DFT results

We ran MGGAC on trigonal NbPt4S4Se6 (P3m1) and found that its density of states N(E) averaged over approximately EF ± 0.4 eV is 0.185 states/eV per atom. We ran r2SCAN on orthorhombic Al4AsNP2 (Pmm2) and found that its density of states N(E) averaged over approximately EF ± 0.2 eV is 0.013 states/eV per atom. When cubic NTi (Pm-3m) is calculated with r2SCAN, the density of states N(E) averaged over approximately EF ± 0.4 eV is 0.805 states/eV per atom and the relative energy E_rel vs. the WC-type polymorph is 774.9 meV/atom. When tetragonal Ag3Cu2Lu6Zn (I4mm) is calculated with PBEsol, the E_f is -0.30 eV per atom. When α-Hg2MoO4 (C2/c) is calculated with r2SCAN, the density is 8.063 g/cc, the nearest-neighbor distance averaged over all atoms is 1.912 Å, the cell parameter a is 8.792 Å, the lattice constant b is 11.77 Å, the unit-cell parameter c is 4.927 Å and the interaxial angle β in the conventional cell is 115.0 degrees. When Na2TiF6 (P-31m) (on the lattice of Ag2TiF6) is calculated with HSE06, the computed bandgap is 7.00 eV. We ran PBEsol on Ta (Pm-3n) and found that its VRH Poisson's ratio is 0.368, its longitudinal wave velocity of the polycrystalline aggregate is 4.157 km s⁻¹, its polycrystalline transverse sound velocity is 1.899 km s⁻¹ and its Debye temperature from elastic constants is 242.6 K. Experiment gives Ta (Im-3m) a longitudinal speed of sound of 4159 m/s (293 K) and a transverse speed of sound of 2.09 km/s. Experiment gives Ta (body-centered cubic, Im-3m) a Poisson's ratio of 0.35. Experiment gives Ta (phase not stated) a Debye temperature of 240 K (low temperature limit). When Hf3CdC2 (P63/mmc) (+1.6% biaxial strain in the (11-20) plane) is calculated with r2SCAN, the density of states N(E) averaged over approximately EF ± 0.4 eV is 0.331 states/eV per atom, the E_strained − E_unstrained is 7.813 meV/atom and the avg. in-plane stress (+ = tension) is 4.783 GPa. We ran MACE-MPA-0 (machine-learned potential) on scheelite AsErO4 and found that its E_f is -2.55 eV per atom. When trigonal CoNb3Ni2Si3 (P3m1) (-1% (0001) biaxial strain) is calculated with r2SCAN, the volume is 14.8 Å^3/atom. When orthorhombic GeN4O2SnTi8 (Imm2) (-3.6% biaxial strain parallel to (001), zero out-of-plane strain) is calculated with PET-MAD-S 1.6 (machine-learned potential), the E_strained − E_unstrained is 41.51 meV/atom and the avg. in-plane stress (+ = tension) is -17.41 GPa. When trigonal La2LuO9Y3 (P3m1) is calculated with SevenNet-0 (machine-learned potential), the incompressibility is 129 GPa.